Calculated properties

MgB2O4 (magnesium metaborate) (space group C2/c, no. 15), positive charge carriers (holes) by r2SCAN + spin-orbit coupling → thermopower S with 1e+18 carriers/cm³ at 300 K 777 μV K⁻¹, thermopower S with 1e+19 carriers/cm³ at 300 K 578 μV K⁻¹, thermopower S with 1e+20 carriers/cm³ at 300 K 380 μV K⁻¹, thermopower S with 1e+21 carriers/cm³ at 300 K 186 μV K⁻¹
scheelite-type silver pertechnetate (space group I41/a, no. 88), electron carriers by HSE06 + spin-orbit coupling → thermopower S with 1e+18 carriers/cm³ at 300 K -589 μV K⁻¹, thermopower S with 1e+19 carriers/cm³ at 300 K -392 μV K⁻¹, thermopower S with 1e+20 carriers/cm³ at 300 K -204 μV K⁻¹, thermopower S with 1e+21 carriers/cm³ at 300 K -53 μV K⁻¹
PtSe2 (space group R-3m), holes by r2SCAN + spin-orbit coupling (remark: The undoped crystal's own electrons and holes change the coefficient by 10 μV/K or more up to 10¹⁹ per cm³ at 300 K, up to 10²⁰ at 600 K and up to 10²⁰ at 900 K, and the second set's often at heavier doping and lower temperature too. Those values, of which some even have their sign reversed, hang on the gap, and on giving electrons and holes the same relaxation time. r2SCAN usually makes a gap too narrow. HSE06 gives these bands a gap of 0.46 eV) → thermopower S with 1e+18 carriers/cm³ at 300 K -19 μV K⁻¹, thermopower S with 1e+19 carriers/cm³ at 300 K 310 μV K⁻¹, thermopower S with 1e+20 carriers/cm³ at 300 K 149 μV K⁻¹, thermopower S with 1e+21 carriers/cm³ at 300 K 35 μV K⁻¹
Na3AlP2 (space group Ibam), holes by r2SCAN + spin-orbit coupling → thermopower S with 1e+18 carriers/cm³ at 300 K 682 μV K⁻¹, thermopower S with 1e+19 carriers/cm³ at 300 K 484 μV K⁻¹, thermopower S with 1e+20 carriers/cm³ at 300 K 288 μV K⁻¹, thermopower S with 1e+21 carriers/cm³ at 300 K 108 μV K⁻¹
W3Se2S4 (space group P3m1, no. 156), electron carriers by HSE06 + spin-orbit coupling → thermopower S with 1e+18 carriers/cm³ at 300 K -516 μV K⁻¹, thermopower S with 1e+19 carriers/cm³ at 300 K -318 μV K⁻¹, thermopower S with 1e+20 carriers/cm³ at 300 K -127 μV K⁻¹, thermopower S with 1e+21 carriers/cm³ at 300 K -43 μV K⁻¹
NaSn(C2O4)F·H2O (space group P-1, no. 2), positive charge carriers (holes) by r2SCAN + spin-orbit coupling → thermopower S with 1e+18 carriers/cm³ at 300 K 622 μV K⁻¹, thermopower S with 1e+19 carriers/cm³ at 300 K 424 μV K⁻¹, thermopower S with 1e+20 carriers/cm³ at 300 K 232 μV K⁻¹, thermopower S with 1e+21 carriers/cm³ at 300 K 68 μV K⁻¹
SrGeO3 (space group P-1), holes by DFT-HSE06 (remark: The holes are so heavy that they may hop rather than move in bands, which the calculation assumes) → thermopower S with 1e+18 carriers/cm³ at 300 K 728 μV K⁻¹, thermopower S with 1e+19 carriers/cm³ at 300 K 529 μV K⁻¹, thermopower S with 1e+20 carriers/cm³ at 300 K 330 μV K⁻¹, thermopower S with 1e+21 carriers/cm³ at 300 K 127 μV K⁻¹
SbSiTe3 (space group R-3, no. 148), electron carriers by r2SCAN + spin-orbit coupling (remark: The undoped crystal's own electrons and holes change the coefficient by 10 μV/K or more up to 10¹⁸ per cm³ at 600 K and up to 10¹⁹ at 900 K, and the second set's often at heavier doping and lower temperature too. Those values hang on the gap, and on giving electrons and holes the same relaxation time. r2SCAN usually makes a gap too narrow. HSE06 gives these bands a gap of 0.66 eV) → thermopower S with 1e+18 carriers/cm³ at 300 K -277 μV K⁻¹, thermopower S with 1e+19 carriers/cm³ at 300 K -120 μV K⁻¹, thermopower S with 1e+20 carriers/cm³ at 300 K -81 μV K⁻¹, thermopower S with 1e+21 carriers/cm³ at 300 K -44 μV K⁻¹
Bi2Sb2S3 (space group R-3m), holes by HSE06 + spin-orbit coupling → thermopower S with 1e+18 carriers/cm³ at 300 K 384 μV K⁻¹, thermopower S with 1e+19 carriers/cm³ at 300 K 240 μV K⁻¹, thermopower S with 1e+20 carriers/cm³ at 300 K 102 μV K⁻¹, thermopower S with 1e+21 carriers/cm³ at 300 K 20 μV K⁻¹
Pt3In7 (space group Im-3m, no. 229), positive charge carriers (holes) by HSE06 + spin-orbit coupling → thermopower S with 1e+18 carriers/cm³ at 300 K 1 μV K⁻¹, thermopower S with 1e+19 carriers/cm³ at 300 K 1 μV K⁻¹, thermopower S with 1e+20 carriers/cm³ at 300 K 0 μV K⁻¹, thermopower S with 1e+21 carriers/cm³ at 300 K -3 μV K⁻¹
Mg3Al14O24 (space group Cm, no. 8), electron carriers by HSE06 + spin-orbit coupling → thermopower S with 1e+18 carriers/cm³ at 300 K -373 μV K⁻¹, thermopower S with 1e+19 carriers/cm³ at 300 K -186 μV K⁻¹, thermopower S with 1e+20 carriers/cm³ at 300 K -55 μV K⁻¹
Sr2CaBi2 (space group P-3m1, no. 164), electron carriers by HSE06 + spin-orbit coupling → thermopower S with 1e+18 carriers/cm³ at 300 K -191 μV K⁻¹, thermopower S with 1e+19 carriers/cm³ at 300 K -66 μV K⁻¹, thermopower S with 1e+20 carriers/cm³ at 300 K -51 μV K⁻¹
BaCuAs (space group P63/mmc, no. 194), electron carriers by r2SCAN + spin-orbit coupling (remark: The undoped crystal's own electrons and holes change the coefficient by 10 μV/K or more up to 10²⁰ per cm³ at 300 K, up to 10²⁰ at 600 K and up to 10²¹ at 900 K, and the second set's often at heavier doping and lower temperature too. Those values, of which some even have their sign reversed, hang on the overlap, and on giving electrons and holes the same relaxation time. r2SCAN can close a real gap. HSE06 gives these bands a gap of 0.10 eV) → thermopower S with 1e+18 carriers/cm³ at 300 K -2 μV K⁻¹, thermopower S with 1e+19 carriers/cm³ at 300 K -4 μV K⁻¹, thermopower S with 1e+20 carriers/cm³ at 300 K -18 μV K⁻¹, thermopower S with 1e+21 carriers/cm³ at 300 K -30 μV K⁻¹
Mg3Zr2TiN6 (space group C2/m), electrons by HSE06 + spin-orbit coupling → thermopower S with 1e+18 carriers/cm³ at 300 K -490 μV K⁻¹, thermopower S with 1e+19 carriers/cm³ at 300 K -298 μV K⁻¹, thermopower S with 1e+20 carriers/cm³ at 300 K -131 μV K⁻¹, thermopower S with 1e+21 carriers/cm³ at 300 K -37 μV K⁻¹
KYO2 (space group R-3m), electrons by HSE06 + spin-orbit coupling → thermopower S with 1e+18 carriers/cm³ at 300 K -548 μV K⁻¹, thermopower S with 1e+19 carriers/cm³ at 300 K -351 μV K⁻¹, thermopower S with 1e+20 carriers/cm³ at 300 K -166 μV K⁻¹, thermopower S with 1e+21 carriers/cm³ at 300 K -49 μV K⁻¹
SrMgSi (space group Pnma, no. 62), positive charge carriers (holes) by r2SCAN + spin-orbit coupling (remark: The undoped crystal's own electrons and holes change the coefficient by 10 μV/K or more up to 10¹⁸ per cm³ at 300 K, up to 10¹⁹ at 600 K and up to 10²⁰ at 900 K, and the second set's often at heavier doping and lower temperature too. Those values, of which some even have their sign reversed, hang on the gap, and on giving electrons and holes the same relaxation time. r2SCAN usually makes a gap too narrow. HSE06 gives these bands a gap of 0.35 eV) → thermopower S with 1e+18 carriers/cm³ at 300 K 416 μV K⁻¹, thermopower S with 1e+19 carriers/cm³ at 300 K 259 μV K⁻¹, thermopower S with 1e+20 carriers/cm³ at 300 K 117 μV K⁻¹, thermopower S with 1e+21 carriers/cm³ at 300 K 36 μV K⁻¹